DFT results

Calculations on a surface Ru atom (bonded to 9 Ru, and to Al of the adsorbate; level with the adsorbate-free surface's top heavy atom; one of 2 alike) beside reacted AlMeCl2 (split into CH3AlCl (on Ru) and Cl (on Ru)) on clean (0001) surface of ruthenium (coverage 0.99 × 10¹⁴ cm⁻²) with r2SCAN+rVV10 (remark: other products may be lower) yield a shortest Ru–Ru bond length of 2.57 angstrom, a Ru-Ru bond length (max) of 2.76 angstrom and a bond length between surface Ru and adsorbate Al of 2.57 angstrom.